DFT results

TaAl$_{3}$ (space group #139), D022 structure, under a constant hydrostatic pressure of 4 GPa, in shear on (001) along [010], other stresses relaxed, stress and strain counted from the hydrostatic state by r²SCAN => ΔH$_{strain}$ at 1.4% shear strain 1.2 meV/atom, ΔH$_{strain}$ at 3.5% shear strain 7.4 meV/atom, ΔH$_{strain}$ at 7% shear strain 29.1 meV/atom, ΔH$_{strain}$ at 10.5% shear strain 63.9 meV/atom, ΔH$_{strain}$ at 14% shear strain 110.1 meV/atom, ΔH$_{strain}$ at 17.5% shear strain 165.0 meV/atom
monoclinic HfO$_{2}$, yttrium substitutional on hafnium adjacent to a lutetium substitutional on hafnium (Y$_{Hf}$–Lu$_{Hf}$), charge -1, spin 1/2, about C1 symmetry by DD-PBE0 on HSE06 geometries (remark: this charge is never the stable one) => net spin magnetization summed over all Hf sites -0.02 electrons, net spin magnetization summed over all Lu sites 0.00 electrons, net spin magnetization summed over all O sites 1.03 electrons, net spin magnetization summed over all Y sites -0.01 electrons
Hf at the Σ7 (321)[-111] symmetric tilt grain boundary in bcc Mo, one solute atom per 0.93 nm² by GGA-PBEsol (remark: only its sign in r2SCAN was checked against measurements) => Δ(2γ_int) per solute atom in the Rice-Wang model, solute in the as-cleaved position (negative = embrittling) 0.10 eV
one adsorbed tantalum atom at a step with a triangular microfacet (B type) on the (111) surface of platinum by transition-state theory on r²SCAN+rVV10 with PBEsol's prefactor (remark: this method missed its lab check on barriers; the adatom is metastable, as it's lower once it enters or rearranges the surface; the slab's magnetism may be an artefact; only a scale, as the barrier is under 3 kT) => terrace diffusion hop rate per path at 400 °C 1.7e+11 s⁻¹
reaction Ir(EtCp)(chd)* → Ir(cyclo[CH2CHCHCHCHCH])(EtCp)* + H* on Ir(211) precovered with 7.7 NH per nm², 1.82 nm² cell, chd: 1,3-cyclohexadiene by rev-vdW-DF2 (remark: this method missed its lab check on clean surfaces' barriers; an adsorbate's ring lies on the surface, and has nearly left its metal) => barrier height from the adsorbed reactant to the transition state 0.75 eV
RhSi (space group Pnma), Nb migration by the interstitial mechanism, axes b < a < c by r²SCAN => QTAIM (Bader) net atomic charge of Nb at the saddle point 1.00 e, local magnetic moment on Nb in the transition state 0 μB, relaxation volume ΔV$_{rel}$ at the transition state 26.9 Å^3, closest Nb-Si contact in the saddle-point configuration 2.35 Å, closest Nb-Rh contact in the saddle-point configuration 2.42 Å
an O vacancy near the interface of Al2O3 on In-terminated InAs(001), 4.5 Å into the amorphous Al2O3 from interface 2, the lower cation-terminated (001) face of InAs against Al2O3, at a site bonded to 3 Al by HSE (remark: one site in one model; one charge is only metastable; includes a wider rearrangement of the stack; a nearby site is lower; a lower state of another sort isn't counted; a lower structure may be missing; this method missed its lab check; includes rebonding) => configuration-coordinate difference ΔQ between the +2 and +1 charge states 19.0 amu^½ Å
TiN (space group #225), periodically ordered alloy containing 1 P_N per 8 N lattice sites, neutral Ti8N7P cell of symmetry Fm-3m, in tension along [100], other stresses relaxed by r²SCAN => transverse strain along [010] at 15% tensile strain -2.2 %, transverse strain along [010] at 17.5% tensile strain -2.5 %, transverse strain along [010] at 20% tensile strain -2.7 %
V_O + 2 H near the a-La$_{2}$O$_{3}$/a-SiO$_{2}$ interface, 1.8 Å into the amorphous La2O3 from interface 1 by TASK (remark: one site in one model; a metastable level in HSE06; the passivant doesn't stay bonded at the defect; includes a wider rearrangement of the stack; its depth differs with its charge; the same calculation in HSE06 missed its lab check) => ε(+3/+2) − E$_{VBM}$, a-La$_{2}$O$_{3}$ 0.82 eV
hydrogen interstitial (H_i) in amorphous In-Si oxide with In:Si = 14:1, mean over 3 sites with 1 In around the site, Fermi level at the conduction band minimum, against ½H2 by HSE (remark: a learned potential made the glass; not checked against measurements) => defect formation energy ΔE$_{f}$(q = -1) with q = -1 limited to hydride geometries 1.40 eV
CH3CH(CH3)NH adsorbed on Co/Si-terminated CoSi2(110) by rev-vdW-DF2 => shortest adsorbate-to-substrate N–Si bond distance 1.93 Å, C–C bond distance in the adsorbate 1.52 Å, d_C–N of the adsorbed species 1.50 Å
encounter complex in the gas-phase protolytic reaction of RhClF$_{2}$ with HF yielding RhF$_{3}$ and HCl, triplet by ωB97X-D3(BJ) => d(Rh–Cl) for the bond broken by the reaction 2.18 Å, Mayer bond order (MBO) of the Rh–Cl bond cleaved during the reaction 1.10, d(H–F) for the bond broken by the reaction 0.94 Å, Mayer bond order (MBO) of the H–F bond cleaved during the reaction 0.90, rhodium–fluorine distance for the bond that the reaction forms 2.29 Å, rhodium-fluorine bond order from Mayer analysis for the bond that the reaction forms 0.20
Al,Cl-codoped polar orthorhombic ZrO$_{2}$ (Pca2₁) with Al on 6.25% of cation sites and Cl on 3.12% of anion sites, stress-free, one quasi-random Zr30Al2O62Cl2 cell, single domain, axis 1 the long one and 3 along the polarization as counted from fluorite by r²SCAN (remark: not checked against measurements) => e$_{33}$ -1.86 C/m², e$_{31}$ -2.92 C/m², e$_{32}$ -2.36 C/m², e$_{15}$ -0.49 C/m², e$_{24}$ 0.51 C/m²
bare Ni(111), C atom (in C2H6N; bonded to 3 H and N; one of 2 alike) of the adsorbed product of the step Ti(NMe2)4 → Ti(NMe2)3* + NMe2*, coverage 1.20 per nm² by RPBE ΔSCF on r²SCAN+rVV10 geometries (remark: its lab check passed, but had no case like this; the product may have lower forms) => BE(C 1s) relative to the Fermi edge with single-line experimental calibration 285.01 eV
zinc-blende Si$_{0.5}$Ge$_{0.5}$ (space group #216), interstitial oxygen atom adjacent to an interstitial fluorine atom (O$_{i}$–F$_{i}$), an ordered alloy, charge 0, spin 1/2, about Cs symmetry, nucleus: Si with 4 Ge at 2.39 to 2.43 Å and 1 F at 2.70 Å, 6.13 Å from the atom with the most spin, mean of 2 alike by DD-PBE0 on HSE06 geometries (remark: this charge is never the stable one; sensitive to the k-mesh) => Voronoi spin population of the atom 0.021 electrons
α-Al2O3 (space group R-3c), Ir on Al's site, charge +1, spin 1/2, about C3 symmetry, nucleus: Al with 6 O at 1.84 to 1.99 Å, 3.57 Å from the atom with the most spin, mean of 3 alike by PBEsol on HSE06 geometries (remark: the isotropic part lacks core polarization) => a$_{iso}$(²⁷Al) 2.13 MHz, ²⁷Al dipolar hyperfine coupling b (A$_{∥}$ = a$_{iso}$ + 2b) 0.77 MHz
zircon-type ZrSiO$_{4}$, oxygen vacancy adjacent to an aluminum substitutional on silicon (V$_{O}$–Al$_{Si}$), charge +2, spin 1/2, about C1 symmetry, nucleus: O with 1 Si at 1.62 Å and 2 Zr at 2.14 to 2.28 Å, 2.61 Å from the atom with the most spin by HSE => ¹⁷O hyperfine coupling (A$_{xx}$ + A$_{yy}$ + A$_{zz}$)/3 -10.6 MHz, anisotropic ¹⁷O hyperfine coupling constant b (A∥ = a + 2b) -5.50 MHz, quadrupolar coupling constant χ of oxygen-17 2.70 MHz, EFG asymmetry (V$_{xx}$ − V$_{yy}$)/V$_{zz}$ 0.88, Voronoi spin population of the atom 0.029 electrons, atomic s spin population ρ$_{s}$ (PAW sphere) 0.001 electrons
[V(NH$_{3}$)(OH)(H$_{2}$O)$_{4}$]2+ cation in aqueous media, octahedral, triplet by B3LYP-D4/C-PCM with no outer waters => vanadium–ammonia bond length 2.121 Å, V–O$_{OH}$ distance 1.823 Å, shortest V–O(aqua) bond length 2.087 Å, largest V–O$_{w}$ bond distance 2.125 Å
surface reaction cyclo[CH$_{2}$CH$_{2}$CH$_{2}$CHCH]* -> cyclo[CH$_{2}$CH$_{2}$CHCHCH]* + H* on Si-terminated ZrSi$_{2}$(021) (cell setting with c < a < b) by rev-vdW-DF2 (remark: this method missed its lab check) => barrier height from the adsorbed reactant to the transition state 1.09 eV, apparent activation energy relative to the gas-phase reactant -0.23 eV
tetragonal SrTiO$_{3}$(001) (clean, SrO-terminated), etch step CF3I(g) → CF3 (on 1 O and 2 Sr) + I (on 2 Sr), with the surface's Ti-O, Sr-O and Sr-O parted (CF3I breaking its C-I bond), 1.21 nm² cell by transition-state theory on rev-vdW-DF2//r²SCAN+rVV10 (remark: not checked against measurements) => log10(rate/s⁻¹) per free site, from the gas at 1 Torr and 250 °C -6.0, log10(rate/s⁻¹) per free site, from the gas at 1 Torr and 600 °C -2.7, log10 of the unimolecular rate constant in s⁻¹ at 25 °C, adsorbed state to transition state -14.5, log10 of the unimolecular rate constant in s⁻¹ at 250 °C, adsorbed state to transition state -2.8, log10 of the unimolecular rate constant in s⁻¹ at 600 °C, adsorbed state to transition state 3.5
amorphous In-Ga-Zn-O (In:Ga:Zn = 3:1:1), Ga atom (bonded to 5 O; 3.46 Å from the defect) at interstitial H (charge -1; as H on metal; nearest metals In at 1.8 Å, In at 2.0 Å, Ga at 3.2 Å, Zn at 3.3 Å and Ga at 3.5 Å) by r²SCAN (remark: such values missed their lab check; a learned potential made the glass; usually not the lowest form at this charge; the sign means little, as η is near 1) => ⁷¹Ga quadrupole coupling C_Q (eQV_zz/h) -13.4 MHz, electric-field-gradient (EFG) asymmetry η 0.97
gas-phase protolysis Cu(dmap)2 + HN(CH3)2 → Cu(N(CH3)2)(dmap) + Hdmap, Hdmap: 1-dimethylamino-2-propanol, dmap: 1-dimethylamino-2-propoxide by r²SCAN-D4//ωB97X-D3(BJ) (remark: the same calculation in ωB97M-V missed its lab check on activation energies; the saddle lies below the separated products) => ΔH‡(298 K) relative to separated reactants on the doublet surface 33.5 kJ/mol
gas-phase protolysis TiHCpCl2 + H2 → TiH2CpCl + HCl by ωB97M-V//ωB97X-D3(BJ) (remark: this method missed its lab check on transition metals' reaction enthalpies) => reaction enthalpy ΔH$_{r}$ (298 K) 173.7 kJ/mol, ΔG of reaction at 100 °C and 1 bar 162.1 kJ/mol, ΔG of reaction at 200 °C and 1 bar 159.1 kJ/mol, ΔG of reaction at 300 °C and 1 bar 156.2 kJ/mol, ΔG of reaction at 400 °C and 1 bar 153.5 kJ/mol
inward hopping of H atoms at the RuAl(110) surface with Al/Ru termination, the most weakly bound atom of an adsorbed layer of 10.5 H atoms/nm² (8 per cell), with the others left on the surface, from its most stable site on the surface to that up to 2.15 Å deep, no tunneling by rev-vdW-DF2 + harmonic transition-state theory (remark: not checked against measurements) => lg(k/s⁻¹) at 200 °C 2.4, lg(k/s⁻¹) at 300 °C 4.3, lg(k/s⁻¹) at 400 °C 5.6